Calculated properties

RPBE//rev-vdW-DF2 run on surface reaction HCOOH* → HCOO* + H* over Ir(211) in the presence of 1.6 adsorbed acac groups per nm², 1.82 nm² cell, acac: acetylacetonate (remark: the layer rearranges into a lower form than its reference; the layer has a lower arrangement that the search missed; counts from the reactant's rearranged layer; the top may be too high, as its layer is in a higher form than the reactant's; the search may have missed a lower arrangement of the layer) finished: Ea from the adsorbed reactant = 0.22 eV, reverse barrier height, Eb,rev, from products at infinite separation on the surface = 1.43 eV
r²SCAN run on amorphous In-Zn oxide (In:Zn = 1:5), O atom (bonded to 1 In and 3 Zn; 2.62 Å from the defect) (the higher in shift of 2 such) at an O vacancy with one H 2.7 Å away (charge -1; as H on metal; the missing O was bonded to 4 Zn; the metals nearest to the vacant site are Zn at 1.6 Å, Zn at 1.7 Å, Zn at 1.7 Å, Zn at 2.8 Å and Zn at 3.1 Å) (remark: not checked against measurements; a learned potential made the glass; metals trap two of the electrons, and in HSE06 such forms are almost never as stable as charge +1; without the cell's charged background, about 0.2 eV higher per unit of positive charge; with the core hole its sign may differ) finished: initial-state ΔBE(O 1s) vs. the O mean in the defect-free film = -0.10 eV, defect-induced initial-state shift in the O 1s binding energy of the same atom = -0.49 eV
HSE run on monoclinic ZrO2 [P2_1/c], defect pair of a C-on-O substitution and a Sr-on-Zr substitution, charge -1, spin 1/2, on the O site with 3 Zr at a mean 2.09 Å, about C1 symmetry, nucleus: Zr with 7 O at 2.05 to 2.27 Å, 3.13 Å from the atom with the most spin (remark: the isotropic part lacks core polarization) finished: ⁹¹Zr anisotropic hyperfine coupling constant b (A∥ = a + 2b) = -2.04 MHz
r2SCAN+rVV10 run on amorphous SiO2 with 4.1 OH per nm², band of the bend of OH bonded to Si (mixed with the motion of the slab's own bonds; the 3rd highest in wavenumber of 3 such; one mode per cell) at the reacting site before the step O-H* + Hf(NEtMe)4 → O-Hf(NEtMe)3* + HNEtMe, 1.5 nm² cell (remark: not checked against measurements; one small patch, and a learned potential made the glass; less sure, as it couples to atoms that were held) finished: IR intensity per cell with the field normal to the surface = 14 km/mol
optB88-vdW//rev-vdW-DF2 run on the reaction SiBrI2* → SiI2* + Br* on Si-terminated Mo5Si3(110) (remark: the same calculation in rev-vdW-DF2 missed its lab check; further bonds break past the saddle) finished: Ea from the adsorbed reactant = 0.12 eV
r²SCAN run on Te-doped InN (P63mc, 6.25% of N sites substituted, 2.0×10²¹ cm⁻³), periodic array of neutral dopants, at the undoped r2SCAN lattice, no spin-orbit coupling (remark: not checked against measurements) finished: doping-induced shift of the lowest sublevel of the split valence band edge = -0.271 eV, VBM spectral weight (lowest split component) = 24 %, doping-induced shift of the second-lowest sublevel of the split valence band edge = 0.172 eV, spectral weight of the second-lowest sublevel of the split valence band edge = 61 %
ωB97M-V/SMD//B3LYP-D4 run on H2O2-induced oxidation in water of the Si–Ge linkage in a Si(GeH3)(OH)F–GeH3 cluster representing SiGe, 3 further explicit waters, etchant at 1 mol/L, multistep oxidation (remark: this method missed its lab check; ωB97M-V's barriers for Ge and SiGe are far above those from measured etch rates) finished: ΔG‡(25 °C, largest rise from reactants or any earlier minimum) = 83.9 kJ/mol, log10 of the per-bond transition state theory rate in s⁻¹ at 25 °C in 1 M etchant = -1.9, log10 of the bimolecular Eyring rate constant per bond (L mol⁻¹ s⁻¹, 25 °C, dilute limit) = -1.9
r2SCAN+rVV10 run on Si dangling bond with two N and one O back bonds near the Si(001)/Si4O5N2 interface, 1.9 Å into the amorphous Si4O5N2 from interface 1, total charge 0, reaction: Si• + H2S → Si-SH + H (remark: one path at one site in one model; not checked against measurements) finished: IS energy referenced to the separated reactants, neutral dangling bond and gas-phase H2S = -0.49 eV, transition-state energy relative to the isolated neutral dangling bond and gas-phase H2S = 0.11 eV, EFS relative to neutral DB + H2S(g) = 0.06 eV
r2SCAN+rVV10 run on a-CaMgSi2O6, reaction Ca-O + NH3 → Ca-NH2 + H-O of one molecule with one Ca-O bond, at one 2.36 Å bond picked as typical, with the attacked Ca bonded to 6 O, and the leaving O to 1 Si, 1 Mg and 1 Ca at angles of 104° and 129° to the bond (remark: not checked against measurements; a learned potential made the glass; other bonds change too; the search is unsure in glasses with a metal) finished: energy of the pre-reaction complex relative to the gas-phase molecule and the bare glass = -0.49 eV
CCSD(T)//ωB97X-D3(BJ) run on gas-phase dissociative ionization e⁻ + IrCp(PH3) → IrCp + PH3⁺ + 2 e⁻ (remark: not checked against measurements) finished: thermochemical threshold at 0 K = 12.22 eV
HSE06 on r2SCAN geometries run on a-In-Zn-O (cation ratio In:Zn = 2:1), O atom (bonded to 4 In at 2.06 to 2.25 Å), defect-free, quenched sample 4 (remark: such values missed their lab check; a learned potential made the glass; the sign means little, as η is near 1) finished: ¹⁷O quadrupolar coupling constant C_Q = 2.59 MHz
rev-vdW-DF2 run on isolated Ge adatom on clean, distorted cubic TaN(100) (remark: a soft, vacancy-free slab, unlike the real crystal) finished: shortest adatom–N bond length at the global-minimum site = 2.03 Å, height h at the preferred adsorption site, above the top atom of the clean surface = 1.48 Å, Bader charge in the ground-state adsorption site = -0.15 e, adatom local spin magnetic moment, magnitude, by Hirshfeld analysis at the energetically most favourable site = 0.00 μ_B
r²SCAN run on a-Ga-Zn-O (cation ratio Ga:Zn = 1:1), Zn atom (bonded to 4 O; 3.89 Å from the defect) at interstitial H (charge -1; as H on metal; nearest metals Zn at 1.6 Å, Zn at 1.8 Å, Ga at 3.1 Å, Ga at 3.2 Å and Zn at 3.3 Å) (remark: not checked against measurements; a learned potential made the glass; usually not the lowest form at this charge; without the cell's charged background, about 0.2 eV higher per unit of positive charge; with the core hole its sign may differ) finished: initial-state ΔBE(Zn 1s) vs. the Zn mean in the defect-free film = 0.38 eV, defect-induced initial-state shift in the Zn 1s binding energy of the same atom = 0.01 eV
HSE06+D3(BJ) run on oxygen vacancy with an added hydrogen atom near the interface of amorphous Al2O3 deposited on monolayer MoS2, 1.5 Å into the amorphous Al2O3 from interface 1 (remark: one site in one model; not checked against measurements) finished: binding energy with respect to atomic H (positive = exothermic binding), q = +1 → +1 = 3.94 eV
r2SCAN+rVV10//rev-vdW-DF2 run on Ni(acac)2 adsorbed on Al-terminated NiAl(100), acac: acetylacetonate (remark: the same calculation in rev-vdW-DF2 missed its lab check on binding energies) finished: adsorption free energy in the harmonic approximation at 200 °C and 10 Pa = -5.42 eV, adsorption free energy in the harmonic approximation at 300 °C and 10 Pa = -5.07 eV, adsorption free energy in the harmonic approximation at 400 °C and 10 Pa = -4.71 eV
r2SCAN on HSE06 geometries run on baddeleyite-type HfO2, defect pair of a Nb-on-Hf substitution and an O interstitial, charge 0, spin 1/2, about C1 symmetry, nucleus: Hf with 8 O at 2.04 to 2.36 Å, 2.18 Å from the atom with the most spin (remark: this charge is never the stable one) finished: integrated spin magnetization in the atom's Voronoi volume = -0.012 electrons